Computed values

When H atom transfer from adsorbed CH3NC(CH3)NCH2 to the Al-terminated NiAl(100) surface, leaving CH3NC(CH3)NCH* is calculated with rev-vdW-DF2 (remark: this method missed its lab check), the activation barrier relative to the adsorbed reactant is 1.04 eV and the saddle-point energy with respect to the gaseous reactant is -3.21 eV.